First-principles data

compound & symmetry & case & method & remark & result \\
\hline
Ca$_3$AlN$_3$ & #14 & free holes & r²SCAN + spin-orbit coupling & The holes are so heavy that they may hop rather than move in bands, which the calculation assumes & thermopower at 600 K for a doping level of 1e+18 cm⁻³ 806 μV K⁻¹; thermopower at 600 K for a doping level of 1e+19 cm⁻³ 608 μV K⁻¹; thermopower at 600 K for a doping level of 1e+20 cm⁻³ 410 μV K⁻¹; thermopower at 600 K for a doping level of 1e+21 cm⁻³ 212 μV K⁻¹ \\
Ca$_3$Ga$_5$ & #63 & - & HSE06 + spin-orbit coupling & - & undoped electrical conductivity over relaxation time at 300 K 200 ×10¹⁸ per Ω m s; undoped electrical conductivity over relaxation time at 600 K 190 ×10¹⁸ per Ω m s; undoped electrical conductivity over relaxation time at 900 K 190 ×10¹⁸ per Ω m s \\